We ran r2SCAN+U on the (100) surface of BaMo3O10 (space group P21/c) and found that its ionisation energy is 7.60 eV.

When B₂Cr₅Si (space group I4/mcm, no. 140) is calculated with DFT (PBEsol), the mass density is 6.54 g/cc, the energy relative to competing phases is 58 meV per atom and the electronic DOS g(EF) is 0.98 per eV per atom.